{"compound": "Ti2VO5", "space_group": "C2/c", "method": "r2SCAN+U", "largest spin moment within a sphere [μB]": 2.02, "best other order less best altermagnet [meV per magnetic atom]": -5.2}
{"compound": "HfVPd6", "space_group": "P63/mmc", "method": "DFT (r2SCAN)", "largest spin moment within a sphere [μB]": 1.79, "mean spin splitting in the top 1 eV of filled states [eV]": 0.023, "mean spin splitting in the bottom 1 eV of empty states [eV]": 0.044, "largest spin polarisation of a current [%]": 0.0, "best other order less best altermagnet [meV per magnetic atom]": 8.2}
{"compound": "Ru3CuSr4O12", "space_group": "I4/mmm", "method": "r2SCAN+U", "largest spin moment within a sphere [μB]": 1.35}
{"compound": "Al5ZnFe4", "space_group": "Pmmm", "method": "DFT (r2SCAN)", "largest spin moment within a sphere [μB]": 2.24}
{"compound": "PtIr2Fe3", "space_group": "P4/mmm", "method": "DFT (r2SCAN)", "largest spin moment within a sphere [μB]": 3.29}
{"compound": "C12H12CuN2O6", "space_group": "Cc", "method": "r2SCAN+rVV10", "largest spin moment within a sphere [μB]": 0.66, "mean spin splitting in the top 1 eV of filled states [eV]": 0.001, "mean spin splitting in the bottom 1 eV of empty states [eV]": 0.00, "best other order less best altermagnet [meV per magnetic atom]": 0.0}
{"compound": "AlMn6P4", "space_group": "P-6m2", "method": "DFT (r2SCAN)", "largest spin moment within a sphere [μB]": 2.82}
{"compound": "NiCrSi", "space_group": "Pnma", "method": "DFT (r2SCAN)", "largest spin moment within a sphere [μB]": 2.96, "best other order less best altermagnet [meV per magnetic atom]": -61}